## TiTa3V8 [P3m1]
r²SCAN results
bare intraband plasma frequency ħω_p: 2.48 eV
minimum unscreened plasma energy over polarizations: 2.22 eV
energy of the lowest plasmon mode: 20.27 eV
solar-weighted absorptance of an optically thick sample: 37 %
fraction of daylight transmitted by a 10-nm-thick film: 11 %
hyperbolic window width: 0.00 eV

## Sc2HfZrO [P4/mmm]
r²SCAN results
bare intraband plasma frequency ħω_p: 2.54 eV
minimum unscreened plasma energy over polarizations: 2.43 eV
energy of the lowest plasmon mode: 7.46 eV
negative of the ratio of the real to the imaginary part of the permittivity at 633 nm: 0.22
solar-weighted absorptance of an optically thick sample: 41 %
fraction of daylight transmitted by a 10-nm-thick film: 27 %

## Sc2ZrCu [P4/mmm]
r²SCAN results
bare intraband plasma frequency ħω_p: 3.79 eV
minimum unscreened plasma energy over polarizations: 3.23 eV
energy of the lowest plasmon mode: 13.93 eV
negative of the ratio of the real to the imaginary part of the permittivity at 633 nm: 0.16
solar-weighted absorptance of an optically thick sample: 40 %
fraction of daylight transmitted by a 10-nm-thick film: 27 %

## La3PTe2 [C2/c]
r2SCAN+rVV10 results
bare intraband plasma frequency ħω_p: 3.49 eV
minimum unscreened plasma energy over polarizations: 3.00 eV
energy of the lowest plasmon mode: 1.53 eV
spectral width of the transmission window above the plasmon: 0.00 eV
solar-weighted absorptance of an optically thick sample: 60 %
fraction of daylight transmitted by a 10-nm-thick film: 70 %

## TaVNiPt [Pmmm]
r²SCAN results
bare intraband plasma frequency ħω_p: 5.63 eV
minimum unscreened plasma energy over polarizations: 5.55 eV
energy of the lowest plasmon mode: 15.22 eV
negative of the ratio of the real to the imaginary part of the permittivity at 633 nm: 0.29
solar-weighted absorptance of an optically thick sample: 36 %
fraction of daylight transmitted by a 10-nm-thick film: 19 %

## La2CuZn3Al4 [P-4m2]
r²SCAN results
bare intraband plasma frequency ħω_p: 4.60 eV
minimum unscreened plasma energy over polarizations: 3.99 eV
energy of the lowest plasmon mode: 13.21 eV
negative of the ratio of the real to the imaginary part of the permittivity at 633 nm: 0.01
solar-weighted absorptance of an optically thick sample: 41 %
fraction of daylight transmitted by a 10-nm-thick film: 21 %

## Nb3P2 [Pnma]
r²SCAN results
bare intraband plasma frequency ħω_p: 3.06 eV
minimum unscreened plasma energy over polarizations: 3.00 eV
energy of the lowest plasmon mode: 20.89 eV
solar-weighted absorptance of an optically thick sample: 42 %
fraction of daylight transmitted by a 10-nm-thick film: 21 %
hyperbolic window width: 0.00 eV

## LaMgPd4Zn2 [R-3m]
r²SCAN results
bare intraband plasma frequency ħω_p: 4.80 eV
minimum unscreened plasma energy over polarizations: 4.48 eV
negative of the ratio of the real to the imaginary part of the permittivity at 633 nm: 0.93
solar-weighted absorptance of an optically thick sample: 32 %
fraction of daylight transmitted by a 10-nm-thick film: 37 %
hyperbolic window width: 0.00 eV

## Zr3PtAl3 [Cmcm]
r²SCAN results
bare intraband plasma frequency ħω_p: 3.71 eV
minimum unscreened plasma energy over polarizations: 2.07 eV
energy of the lowest plasmon mode: 16.86 eV
negative of the ratio of the real to the imaginary part of the permittivity at 633 nm: 0.01
solar-weighted absorptance of an optically thick sample: 44 %
fraction of daylight transmitted by a 10-nm-thick film: 29 %

## Zr2CrNi9 [P4/mmm]
r²SCAN results
bare intraband plasma frequency ħω_p: 2.73 eV
minimum unscreened plasma energy over polarizations: 2.18 eV
energy of the lowest plasmon mode: 14.95 eV
solar-weighted absorptance of an optically thick sample: 39 %
fraction of daylight transmitted by a 10-nm-thick film: 11 %
hyperbolic window width: 0.00 eV

## V6IrAl [Pm-3]
r²SCAN results
bare intraband plasma frequency ħω_p: 3.01 eV
energy of the lowest plasmon mode: 17.54 eV
negative of the ratio of the real to the imaginary part of the permittivity at 633 nm: 0.14
solar-weighted absorptance of an optically thick sample: 34 %
fraction of daylight transmitted by a 10-nm-thick film: 13 %
⟨ε2^inter⟩ (800–2500 nm): 64

## VFe2Co [P4/mmm]
r²SCAN results
bare intraband plasma frequency ħω_p: 4.86 eV
minimum unscreened plasma energy over polarizations: 4.30 eV
energy of the lowest plasmon mode: 15.73 eV
solar-weighted absorptance of an optically thick sample: 43 %
fraction of daylight transmitted by a 10-nm-thick film: 18 %
hyperbolic window width: 0.00 eV

## CuAl [P-6m2]
r²SCAN results
bare intraband plasma frequency ħω_p: 6.16 eV
minimum unscreened plasma energy over polarizations: 6.10 eV
energy of the lowest plasmon mode: 15.91 eV
negative of the ratio of the real to the imaginary part of the permittivity at 633 nm: 0.29
solar-weighted absorptance of an optically thick sample: 30 %
fraction of daylight transmitted by a 10-nm-thick film: 12 %

## Zr3Ni4Si2 [P-62m]
r²SCAN results
bare intraband plasma frequency ħω_p: 3.12 eV
minimum unscreened plasma energy over polarizations: 2.19 eV
energy of the lowest plasmon mode: 16.44 eV
solar-weighted absorptance of an optically thick sample: 44 %
fraction of daylight transmitted by a 10-nm-thick film: 18 %
hyperbolic window width: 0.00 eV

## Pd9Zn2Sb [P4/mmm]
r²SCAN results
bare intraband plasma frequency ħω_p: 3.97 eV
minimum unscreened plasma energy over polarizations: 3.85 eV
negative of the ratio of the real to the imaginary part of the permittivity at 633 nm: 0.39
solar-weighted absorptance of an optically thick sample: 35 %
fraction of daylight transmitted by a 10-nm-thick film: 19 %
hyperbolic window width: 0.00 eV

## WMoBe4 [P-3m1]
r²SCAN results
bare intraband plasma frequency ħω_p: 3.60 eV
minimum unscreened plasma energy over polarizations: 3.18 eV
energy of the lowest plasmon mode: 8.16 eV
solar-weighted absorptance of an optically thick sample: 41 %
fraction of daylight transmitted by a 10-nm-thick film: 17 %
hyperbolic window width: 0.00 eV

## NbNi6Al [P-6m2]
r²SCAN results
bare intraband plasma frequency ħω_p: 1.88 eV
minimum unscreened plasma energy over polarizations: 1.70 eV
energy of the lowest plasmon mode: 16.31 eV
negative of the ratio of the real to the imaginary part of the permittivity at 633 nm: 0.02
solar-weighted absorptance of an optically thick sample: 37 %
fraction of daylight transmitted by a 10-nm-thick film: 13 %

## Fe2In2O7 [Fd-3m]
r2SCAN+U results
bare intraband plasma frequency ħω_p: 2.17 eV
solar-weighted absorptance of an optically thick sample: 73 %
fraction of daylight transmitted by a 10-nm-thick film: 66 %
⟨ε2^inter⟩ (800–2500 nm): 6.4

## Y12Cu6Ga [Im-3]
r²SCAN results
bare intraband plasma frequency ħω_p: 1.54 eV
energy of the lowest plasmon mode: 6.84 eV
negative of the ratio of the real to the imaginary part of the permittivity at 633 nm: 0.14
solar-weighted absorptance of an optically thick sample: 43 %
fraction of daylight transmitted by a 10-nm-thick film: 30 %
⟨ε2^inter⟩ (800–2500 nm): 42

## Ba3AlSn2O9 [P-3m1]
r²SCAN results
bare intraband plasma frequency ħω_p: 1.30 eV
minimum unscreened plasma energy over polarizations: 1.16 eV
energy of the lowest plasmon mode: 0.94 eV
spectral width of the transmission window above the plasmon: 0.24 eV
solar-weighted absorptance of an optically thick sample: 87 %
fraction of daylight transmitted by a 10-nm-thick film: 97 %

## Sr2Mg4AgAu3 [P-4m2]
r²SCAN results
bare intraband plasma frequency ħω_p: 4.91 eV
minimum unscreened plasma energy over polarizations: 4.11 eV
energy of the lowest plasmon mode: 4.17 eV
spectral width of the transmission window above the plasmon: 0.00 eV
negative of the ratio of the real to the imaginary part of the permittivity at 633 nm: 1.4
solar-weighted absorptance of an optically thick sample: 22 %

## CaCu3Al2 [P6/mmm]
r²SCAN results
bare intraband plasma frequency ħω_p: 5.80 eV
minimum unscreened plasma energy over polarizations: 5.15 eV
energy of the lowest plasmon mode: 13.72 eV
negative of the ratio of the real to the imaginary part of the permittivity at 633 nm: 0.56
solar-weighted absorptance of an optically thick sample: 31 %
fraction of daylight transmitted by a 10-nm-thick film: 36 %

## Pd9Bi2Sb [P4/mmm]
r²SCAN results
bare intraband plasma frequency ħω_p: 4.23 eV
minimum unscreened plasma energy over polarizations: 4.00 eV
energy of the lowest plasmon mode: 13.59 eV
negative of the ratio of the real to the imaginary part of the permittivity at 633 nm: 0.21
solar-weighted absorptance of an optically thick sample: 39 %
fraction of daylight transmitted by a 10-nm-thick film: 16 %

## Mg3Pd12Bi [P4/mmm]
r²SCAN results
bare intraband plasma frequency ħω_p: 3.63 eV
minimum unscreened plasma energy over polarizations: 3.39 eV
negative of the ratio of the real to the imaginary part of the permittivity at 633 nm: 0.24
solar-weighted absorptance of an optically thick sample: 35 %
fraction of daylight transmitted by a 10-nm-thick film: 21 %
hyperbolic window width: 0.00 eV